{"formula": "α-quartz SiO2(10-10) with a vicinal silanol density of 7.6 nm⁻²", "case": "band of the bend of OH bonded to Si (6 modes per cell) at the reacting site before the step O-H* + HfCl4 → O-HfCl3* + HCl, in-plane cell area of 1.3 nm²", "xc": "PBEsol", "remark": "such values missed their lab check in r2SCAN+rVV10", "intensity-weighted band center in the harmonic approximation [cm⁻¹]": 1047}